Calculated properties

TiNiRhSn (space group I-4m2, no. 119) by r²SCAN -> reflectivity for light of wavelength 450 nm 51 %, reflectivity for light of wavelength 550 nm 50 %, reflectivity for light of wavelength 633 nm 50 %, reflectivity for light of wavelength 650 nm 50 %
CuPt<sub>4</sub>Se<sub>8</sub> (space group F-43m, no. 216) by r²SCAN -> reflectivity for light of wavelength 450 nm 49 %, reflectivity for light of wavelength 550 nm 46 %, reflectivity for light of wavelength 633 nm 42 %, reflectivity for light of wavelength 650 nm 42 %
Ca<sub>2</sub>Pt<sub>3</sub>Si<sub>5</sub> (space group Ibam, no. 72) by r²SCAN -> reflectivity for light of wavelength 450 nm 42 %, reflectivity for light of wavelength 550 nm 43 %, reflectivity for light of wavelength 633 nm 50 %, reflectivity for light of wavelength 650 nm 52 %
Sc<sub>6</sub>PSe<sub>2</sub>S<sub>3</sub> (space group C2/m, no. 12) by r²SCAN -> reflectivity for light of wavelength 450 nm 12 %, reflectivity for light of wavelength 550 nm 27 %, reflectivity for light of wavelength 633 nm 50 %, reflectivity for light of wavelength 650 nm 53 %
ScMn4P2 (space group P42/mnm) by r²SCAN -> reflectivity for light of wavelength 450 nm 48 %, reflectivity for light of wavelength 550 nm 51 %, reflectivity for light of wavelength 633 nm 51 %, reflectivity for light of wavelength 650 nm 51 %
Mg<sub>2</sub>Pd<sub>3</sub>Bi<sub>2</sub> (space group R3m, no. 160) by r²SCAN -> reflectivity for light of wavelength 450 nm 48 %, reflectivity for light of wavelength 550 nm 50 %, reflectivity for light of wavelength 633 nm 44 %, reflectivity for light of wavelength 650 nm 43 %
VWFe (space group P4/nmm, no. 129) by r²SCAN -> reflectivity for light of wavelength 450 nm 60 %, reflectivity for light of wavelength 550 nm 57 %, reflectivity for light of wavelength 633 nm 55 %, reflectivity for light of wavelength 650 nm 55 %
CaMg<sub>3</sub>Cu (space group Cmmm, no. 65) by r²SCAN -> reflectivity for light of wavelength 450 nm 76 %, reflectivity for light of wavelength 550 nm 79 %, reflectivity for light of wavelength 633 nm 81 %, reflectivity for light of wavelength 650 nm 81 %
ZrCoRhAl (space group F-43m) by r²SCAN -> reflectivity for light of wavelength 450 nm 47 %, reflectivity for light of wavelength 550 nm 48 %, reflectivity for light of wavelength 633 nm 45 %, reflectivity for light of wavelength 650 nm 45 %
protactinium dicarbide (PaC<sub>2</sub>) (space group I4/mmm, no. 139) by r²SCAN -> reflectivity for light of wavelength 450 nm 32 %, reflectivity for light of wavelength 550 nm 39 %, reflectivity for light of wavelength 633 nm 42 %, reflectivity for light of wavelength 650 nm 42 %
La<sub>5</sub>ScAg<sub>6</sub> (space group Immm, no. 71) by r²SCAN -> reflectivity for light of wavelength 450 nm 45 %, reflectivity for light of wavelength 550 nm 49 %, reflectivity for light of wavelength 633 nm 53 %, reflectivity for light of wavelength 650 nm 54 %
Hf4NbC5 (space group R-3m) by r²SCAN -> reflectivity for light of wavelength 450 nm 38 %, reflectivity for light of wavelength 550 nm 41 %, reflectivity for light of wavelength 633 nm 43 %, reflectivity for light of wavelength 650 nm 43 %
Zr<sub>5</sub>SbP<sub>2</sub> (space group I4/mcm, no. 140) by r²SCAN -> reflectivity for light of wavelength 450 nm 43 %, reflectivity for light of wavelength 550 nm 49 %, reflectivity for light of wavelength 633 nm 54 %, reflectivity for light of wavelength 650 nm 55 %
HfTiC2 (space group R-3m) by r²SCAN -> reflectivity for light of wavelength 450 nm 41 %, reflectivity for light of wavelength 550 nm 44 %, reflectivity for light of wavelength 633 nm 46 %, reflectivity for light of wavelength 650 nm 46 %
Ti<sub>2</sub>RuIn (space group P4/mmm, no. 123) by r²SCAN -> reflectivity for light of wavelength 450 nm 52 %, reflectivity for light of wavelength 550 nm 56 %, reflectivity for light of wavelength 633 nm 61 %, reflectivity for light of wavelength 650 nm 61 %
Zr<sub>2</sub>TeSe<sub>2</sub> (space group C2/c, no. 15) by r²SCAN -> reflectivity for light of wavelength 450 nm 37 %, reflectivity for light of wavelength 550 nm 30 %, reflectivity for light of wavelength 633 nm 28 %, reflectivity for light of wavelength 650 nm 28 %